Calculated properties

When a neutral Ru vacancy (next to 4 Pt and 8 Ru) in Ru5Pt3 in Cmm2 (32-atom cell) is calculated with r²SCAN, the density of states within about 0.4 eV of the Fermi level is 1.153 states/eV per atom.
When La substituting for Ba in BaAu3Si in C2/m (1 in 6) is calculated with r²SCAN, the density of states within about 0.4 eV of the Fermi level is 0.418 states/eV per atom.
When the Pd_Nb defect in hexagonal Au2Nb in P6/mmm (substituted fraction x = 1/9) is calculated with HSE, the density of states within about 0.4 eV of the Fermi level is 0.313 states/eV per atom.
We ran r2SCAN+D3(BJ) on monoclinic W2NbSSe5 in Cm and found that its density of states within about 0.4 eV of the Fermi level is 0.324 states/eV per atom.
When the Vac_H^0 defect in cubic SnTi3H in Pm-3m (periodic cell with 35 atoms) is calculated with optB88-vdW, the density of states within about 0.4 eV of the Fermi level is 1.096 states/eV per atom.
When the Br_Se defect (site 1 of 4) in trigonal HfSeTe in P3m1 (substituted fraction x = 1/16) is calculated with BEEF-vdW, the density of states within about 0.4 eV of the Fermi level is 0.286 states/eV per atom.
When the Sb_Si defect (9-fold site) in orthorhombic La5Si3O in Fmmm (substituted fraction x = 1/12) is calculated with GGA-PBEsol, the density of states within about 0.4 eV of the Fermi level is 0.817 states/eV per atom.
We ran LDA on a neutral Zn vacancy in CaZnIn in P31m (27-atom cell) and found that its density of states within about 0.4 eV of the Fermi level is 0.550 states/eV per atom.
When tetragonal InHgCl in I4/mmm is calculated with r2SCAN+SOC, the density of states within about 0.4 eV of the Fermi level is 0.081 states/eV per atom.
We ran LDA on tetragonal CuFe2TiZr2 in I4/mmm and found that its density of states within about 0.4 eV of the Fermi level is 0.866 states/eV per atom and its energy of mixing from Zr3Fe2Cu and Ti3Fe2Cu in the P4/mmm structure is 38.63 meV/atom.
When the Vac_P^0 defect (next to 3 Cu) in hexagonal CuCoSr2P2 in P-6m2 (periodic cell with 24 atoms) is calculated with HSE12s (remark: doubtful: the run may have ended in a false, metastable or unconverged electronic or spin state), the density of states within about 0.4 eV of the Fermi level is 0.307 states/eV per atom, the spin polarisation near the Fermi level is -26.83 %, the net spin moment of the cell is 7.371 μB and the largest spin moment on one atom is 2.163 μB.
When the Nb_V defect in orthorhombic Au3V in Pmmn (substituted fraction x = 1/8) is calculated with TM, the density of states within about 0.4 eV of the Fermi level is 0.746 states/eV per atom, the spin polarisation near the Fermi level is 10.92 %, the net spin moment of the cell is 2.028 μB and the largest spin moment on one atom is 2.082 μB.
We ran LDA on Ti2ZnGa in P4/mmm and found that its density of states within about 0.4 eV of the Fermi level is 0.868 states/eV per atom.
We ran LDA on the Li_Mg defect in cubic MgBa3O in Pm-3m (substituted fraction x = 1/8) and found that its density of states within about 0.4 eV of the Fermi level is 0.882 states/eV per atom.
When Pd3Ag13 in Amm2 is calculated with r²SCAN, the density of states within about 0.4 eV of the Fermi level is 0.245 states/eV per atom.
When monoclinic Pd7NiPt2La2 in C2/m is calculated with r²SCAN, the density of states within about 0.4 eV of the Fermi level is 0.751 states/eV per atom, the shear modulus (Hill average) is 53.34 GPa, the Young's modulus (Hill average) is 143.1 GPa, the energy of mixing from LaPtPd4 and LaPtNi4 in the Cmmm structure is 5.082 meV/atom, the Poisson's ratio (Hill average) is 0.342 and the longitudinal speed of sound in a polycrystal is 4.429 km/s.